Calculated properties

r2SCAN+rVV10//rev-vdW-DF2 predicts that the reaction CCCH2CHC(O)O* → CCCH2CC(O)O* + H* on Ir(100) (remark: the same calculation in rev-vdW-DF2 missed its lab check) has an activation energy (E$_{a}$) relative to the adsorbed reactant state of 0.56 eV.

r2SCAN+rVV10//rev-vdW-DF2 predicts that the reaction Rh(EtCp)(cod)* → Rh(cyclo[C(CHCH3)CHCHCHCH])(cod)* + H* on Rh(111) precovered with 7.6 O per nm² (1.57 nm² cell, cod: 1,5-cyclooctadiene) (remark: the same calculation in rev-vdW-DF2 missed its lab check on clean surfaces' barriers; includes a transfer of charge that depends on the cell, and is probably overstated; the layer has a lower arrangement that the search missed; the layer rearranges into a higher form than its reference, and a lower one may exist; the search may have missed a lower arrangement of the layer; the slab's lower magnetic state isn't used) has an activation energy (E$_{a}$) relative to the adsorbed reactant state of 0.41 eV.